Simulation summary

According to GGA-PBEsol, a sheet of CoTiO2Br2 (uniaxial ΔL/L_0 = -2% along the in-plane direction orthogonal to a shortest lattice vector) has a transverse in-plane strain ε_trans of 0.617 %.